Calculated properties

[RPA@r²SCAN] HgIn2Te3Se (Cm): energy of mixing from HgIn2Se4 and HgIn2Te4 in the P-42m structure = 6.921 meV/atom
[RPA@r²SCAN] HgIn2Te2Se2 (P2): energy of mixing from HgIn2Se4 and HgIn2Te4 in the P-42m structure = 7.777 meV/atom
[r²SCAN+D3(BJ)] HgIn2TeSe3 (Cm): energy of mixing from HgIn2Se4 and HgIn2Te4 in the P-42m structure = 5.615 meV/atom